## Si0.5Ge0.5(100)-(2×1), with one Cl on each dimer atom, one impact of a neutral 50 eV Ar atom, incident at 75° from the normal, on a line that passes 1.96 Å from Cl 2.0 Å above the top and 1.78 Å from Cl 1.9 Å above the top, slab at 0 K, at the moment of the greatest force on the projectile
HSE06 on r2SCAN geometries results
remark: not checked against measurements; one trajectory, not a mean
potential energy (relative to the slab at rest and the projectile far away): 2.84 eV